First-principles data

Compound; Symmetry; Method; E_form [eV per atom]
HgS3SnTe2Zn3; Cm, no. 8; MACE-MPA-0+D3(BJ) (machine-learned potential); -0.42